[hybrid DFT (HSE06)] A15 Ta₃Sn, -3.6% biaxial strain in the (001) plane, other dimensions held: DOS near EF (about ±0.2 eV) = 0.764 states/eV per atom, E_strained − E_unstrained = 77.81 meV per atom, mean in-plane stress σ∥ (positive = tensile) = -19.99 GPa
[r2SCAN-L] SiIn (space group Amm2) (remark: doubtful: it includes the strain energy of another functional's geometry): formation energy from the elements = 0.39 eV atom⁻¹
[PET-MAD-S 1.6 (machine-learned potential)] Hg4Se3Te (space group R-3m): formation energy from the elements = -0.09 eV atom⁻¹
[DFT (r2SCAN)] In₃PAsSb (space group P3m1): atomic volume = 29.7 Å3/atom
[r2SCAN-L] Ca₄Ga₂Al (space group R-3m): DOS near EF (about ±0.2 eV) = 0.499 states/eV per atom
[hybrid DFT (HSE06)] RhPt₂Al₂ (space group C2/m): DOS near EF (about ±0.4 eV) = 0.178 states/eV per atom
[DFT (r2SCAN)] Ga₃AlP₂Sb₂ (space group P3m1) (remark: without LO-TO splitting): highest-frequency Γ mode without LO–TO splitting = 419 cm^-1
[hybrid DFT (HSE06)] Sr₃CuAg₂As₃ (space group R32): atomic volume = 24.6 Å3/atom
[DFT (r2SCAN)] NiAlSb (space group F-43m): formation energy from the elements = -0.36 eV atom⁻¹
[DFT (LDA)] Al₆PAs₅ (space group P-4m2): calculated energy gap = 1.27 eV
[WC] NbAg₄ (space group I4/m), -3% biaxial strain in the (001) plane, other dimensions held: DOS near EF (about ±0.2 eV) = 0.880 states/eV per atom
[BEEF-vdW] Ca2ZnIn3 (space group Cm): DOS near EF (about ±0.2 eV) = 0.377 states/eV per atom
[DFT-PBEsol] HgMg3S3Se (space group R3m) (remark: doubtful): εs = 9.4
[hybrid DFT (HSE06)] In₄NPAs₂ (space group R3m), -1% uniaxial strain along [1-100]: atomic volume = 24.2 Å3/atom
[WC] VAu (space group Pmma): DOS near EF (about ±0.2 eV) = 1.046 states/eV per atom, Fermi velocity averaged over the Fermi surface = 2.666 10⁵ m/s
[PET-MAD-S 1.6 (machine-learned potential)] HfNb2TaC4 (space group Pmmm): atomic volume = 11.5 Å3/atom